C8H8Cl2O6 [P21/c, monoclinic] by r²SCAN+rVV10 => compression modulus 18 GPa
iron iridium aluminum silicide Fe4Ir2AlSi [P-4m2, tetragonal] by r2SCAN => compression modulus 207 GPa
CaAg2Au4 [I4/mmm] by r2SCAN => compression modulus 102 GPa
Ge3Sb2O9 [P63/m, hexagonal] by r²SCAN+rVV10 => compression modulus 44 GPa
erbium nickel boride Er2Ni21B6 [Fm-3m, cubic] by r2SCAN => compression modulus 221 GPa
intermetallic Ag3In2 [P-3m1, trigonal] by r2SCAN => compression modulus 75 GPa
HfZr2Ni2Pd2As4 [Pm] by r2SCAN => compression modulus 139 GPa
In2AlF6 [C2/m] by r2SCAN => compression modulus 60 GPa